Computed values

At the HSE06 hybrid DFT level, the complex formed by manganese substituting for gallium and arsenic substituting for nitrogen in wurtzite GaN (charge +1, spin 3/2, about Cs symmetry, nucleus: Mn with 3 N at 1.89 to 1.90 Å and 1 As at 2.28 Å, part of the defect and with the most spin) (remark: transition-metal guests' couplings missed their lab check; the orbital term is left out, and may be large) shows a lowest-magnitude ⁵⁵Mn principal HFCC Aii of -57.4 MHz, a principal value of A(⁵⁵Mn) with the second-largest magnitude of -59.7 MHz, an A(⁵⁵Mn) principal value of largest magnitude of -80.6 MHz and a core contribution to the isotropic hyperfine coupling A_iso(⁵⁵Mn) of -264 MHz.